DFT results

AgNiTi (110) surface in I4mm, 6.7 Å film by DFT (r2SCAN) → calculated band gap 0.00 eV
AuFePd<sub>2</sub> in P4/mmm by DFT (PBEsol) → calculated band gap 0.00 eV
PbMn2Cl6 in P-31m, (11-20) surface, 9.7 Å film by r²SCAN+rVV10 → magnetic moment 1.11 μB per atom
ilmenite-type CaO<sub>3</sub>Sn, Mo on the Sn site, 1 in 6 by DFT (PBEsol) → net spin moment of the cell 1.998 μB, largest spin moment on one atom 1.120 μB
Cu<sub>2</sub>NiRh in I-4m2 by PET-OMat-S (machine-learned potential) → lowest optical phonon at the zone centre (negative if imaginary) 161.4 cm⁻¹
Al<sub>3</sub>AsN<sub>2</sub> in P6<sub>3</sub>mc, neutral missing Al atom (next to 1 N), 48-atom cell, from the pure elements by hybrid DFT (HSE06) (remark: doubtful: it includes the strain energy of another functional's geometry) → formation energy -1.22 eV
CHf<sub>2</sub>Mg in R3m by PET-MAD-S 1.6 (machine-learned potential) → shear modulus (Hill average) 50.78 GPa, Young's modulus (Hill average) 126.8 GPa, elastic constant C11 197.3 GPa, elastic constant C12 40.37 GPa, elastic constant C13 34.20 GPa, elastic constant C33 151.8 GPa
Ag<sub>2</sub>F<sub>4</sub>Pd, slab model of the (010) surface, about 9 Å thick (on the ordered crystal's own axes), with H for the outermost F by BLYP → ionization energy 5.59 eV
NiCuZnAl in P4mm, Pb substituting for Al, 1 in 8 by DFT (r2SCAN) → density of states within about 0.4 eV of the Fermi level 0.339 states/eV per atom
Nb<sub>5</sub>W<sub>2</sub> (100) surface in I4/mmm, 6.4 Å film by PET-OMat-S (machine-learned potential) → surface energy 2.73 J/m²
Hf2ZnIn in P4/mmm by DFT (LDA) → lowest optical phonon at the zone centre (negative if imaginary) 82.02 cm⁻¹
akimotoite (MgO<sub>3</sub>Si) in R-3, Pd on the Si site, 1 in 14 by SCAN+rVV10 (remark: doubtful: it includes the strain energy of another functional's geometry) → substitution energy 7.54 eV
Mo<sub>5</sub>TaW<sub>2</sub> in I4/mmm, neutral Mo-on-W antisite defect, 32-atom cell by r²SCAN+SOC → density of states within about 0.4 eV of the Fermi level 0.456 states/eV per atom
SSc<sub>2</sub> (10-10) surface in P6<sub>3</sub>/mmc, 8.9 Å film by DFT (r2SCAN) → density of states within about 0.2 eV of the Fermi level 1.084 states/eV per atom
Bi<sub>3</sub>Li<sub>12</sub>Sb in Imm2 by DFT (r2SCAN) → volume 20.5 Å³ per atom
MoPt2Si3 in Pmc21 by PBEsol+DMFT → largest lasting moment of a d shell in the paramagnet 0.080 μB, largest instantaneous moment of a d shell 1.679 μB, mass enhancement of the quasiparticles 1.038
Ge<sub>2</sub>LaMn<sub>3</sub> in P6<sub>3</sub>/mmc by DFT (PBEsol) → density of states within about 0.4 eV of the Fermi level 0.970 states/eV per atom, spin polarisation near the Fermi level 8.68 %, shear modulus (Hill average) 49.34 GPa, Young's modulus (Hill average) 130.1 GPa, elastic constant C11 192.5 GPa, elastic constant C12 133.2 GPa
Sr2ScZrO6 in P21/c by MACE-MPA-0 (machine-learned potential) → bulk modulus 122 GPa
CdMg<sub>2</sub>Te<sub>6</sub>Zn<sub>3</sub> in P1, In on the Mg site (site 2 of 2), 1 in 4 by DD-r²SCANH (remark: doubtful) → net spin moment of the cell 0.000 μB, largest spin moment on one atom 0.000 μB
Ir<sub>5</sub>Mo<sub>2</sub>Pt in Amm2, Ti on the Mo site (site 2 of 2), 1 in 8 by GAM → density of states within about 0.4 eV of the Fermi level 0.733 states/eV per atom
NbMo4SSe9 in Cm, sheet, 2 layers by rVV10 (remark: doubtful) → work function 5.57 eV
Ag<sub>5</sub>MgZn<sub>2</sub> in I4/mcm, neutral Ag-on-Mg antisite defect, 32-atom cell, from the pure elements by PET-OMat-S (machine-learned potential) → formation energy 0.55 eV
SrRhZn in P4/nmm by r²SCAN+rVV10+SOC → formation energy -0.38 eV per atom
NbPt<sub>2</sub>, slab model of the (110) surface, about 10 Å thick, with Ti for the outermost Nb by DFT (PBEsol) → mean distance to the nearest neighbour 2.631 Å, height between the outermost atoms 6.977 Å, distance from a replaced site to the nearest atom of the rest of the film 2.632 Å